First-principles data

CsK₂O₈ScV₂ (P3̄m1), -2% uniaxial strain along [11-20]; PBE; ⟨ε⊥⟩ 0.569 %